Simulation summary

At the DFT (r2SCAN) level, La3BiSe6 (space group Cmc21) shows a hydrostatic piezoelectric coefficient of 9.2 pC/N, a least principal strain coefficient in a field along the polar axis of -2.3 pC/N, a largest piezoelectric shear coefficient of 13.9 pC/N and a largest coupling of a shear thickness vibration of 2.0 %. At the DFT (r2SCAN) level, tetragonal lithium calcium orthosilicate (space group I-42m) shows a hydrostatic piezoelectric coefficient of 0.0 pC/N, a largest piezoelectric shear coefficient of 25.3 pC/N and a largest coupling of a shear thickness vibration of 13.8 %. According to DFT (r2SCAN), monoclinic ordered Sr₁.₅Ca₀.₅NCl (space group Cm) has a hydrostatic piezoelectric coefficient of 1.3 pC/N, a largest piezoelectric shear coefficient of 3.39 pC/N and a largest coupling of a shear thickness vibration of 0.2 %. According to DFT (r2SCAN), Y9Al5S21 (space group R3) has a hydrostatic piezoelectric coefficient of 4.7 pC/N, a least principal strain coefficient in a field along the polar axis of -3.3 pC/N, a largest piezoelectric shear coefficient of 11.6 pC/N and a largest coupling of a shear thickness vibration of 2.8 %. At the DFT (r2SCAN) level, zincblende beryllium sulphide (space group F-43m) shows a hydrostatic piezoelectric coefficient of 0.0 pC/N, a largest piezoelectric shear coefficient of 2.7 pC/N, a largest coupling of a shear thickness vibration of 1.0 % and a sensing figure of a clamped film of 3.82 GV/m. According to DFT (r2SCAN), orthorhombic ordered Mg₀.₂Zn₀.₈O (space group Cmc2₁) has a hydrostatic piezoelectric coefficient of 0.5 pC/N, a least principal strain coefficient in a field along the polar axis of -6.2 pC/N, a largest piezoelectric shear coefficient of 17.2 pC/N and a largest coupling of a shear thickness vibration of 16.3 %. At the DFT (r2SCAN) level, Li11TiSb5 (space group Cm) shows a hydrostatic piezoelectric coefficient of 4.2 pC/N, a largest piezoelectric shear coefficient of 11.4 pC/N and a largest coupling of a shear thickness vibration of 1.5 %. At the DFT (r2SCAN) level, kappa-gallia (space group Pna2₁) shows a hydrostatic piezoelectric coefficient of 1.1 pC/N, a least principal strain coefficient in a field along the polar axis of -3.6 pC/N, a largest piezoelectric shear coefficient of 15.3 pC/N and a largest coupling of a shear thickness vibration of 7.23 %. At the r2SCAN+rVV10 level, tetragonal AgMg₂GaTe₄ (space group I-42m) shows a hydrostatic piezoelectric coefficient of 0.0 pC/N, a largest piezoelectric shear coefficient of 5.4 pC/N, a largest coupling of a shear thickness vibration of 0.7 % and a sensing figure of a clamped film of 1.4 GV/m. According to r2SCAN+rVV10, zincblende cadmium(II) telluride (space group F-43m) has a hydrostatic piezoelectric coefficient of 0.0 pC/N, a largest piezoelectric shear coefficient of 4.51 pC/N and a largest coupling of a shear thickness vibration of 0.4 %. According to r2SCAN+rVV10, Ga2TeS2 (space group I41md) has a hydrostatic piezoelectric coefficient of 0.8 pC/N, a least principal strain coefficient in a field along the polar axis of -1.7 pC/N, a largest piezoelectric shear coefficient of 3.5 pC/N and a largest coupling of a shear thickness vibration of 0.5 %. According to DFT (r2SCAN), Cd4ZnS5 (space group R3m) has a hydrostatic piezoelectric coefficient of 0.5 pC/N, a least principal strain coefficient in a field along the polar axis of -2.8 pC/N, a largest piezoelectric shear coefficient of 9.7 pC/N and a largest coupling of a shear thickness vibration of 2.8 %.